DFT results

GGA-PBEsol run on Tl2PtF6 in P-3m1, No. 164, +1.5% [1-100] uniaxial strain finished: V/N = 16.1 Å^3/atom
HSE run on HfSc2SrO6 in R-3, No. 148 finished: E_f = -3.51 eV per atom
rVV10 run on C10H24Cu2N4O8 in P-1, at 8 GPa (remark: not the ground state; doubtful: two programs disagree under rVV10) finished: harmonic mean of the directional hole effective masses = 2.752 m_0, maximum site-projected spin moment = 0.000 μB
r²SCAN run on Al3Rh4Ir2Ge3 in Pmmm, No. 47 finished: V/N = 13.8 Å^3/atom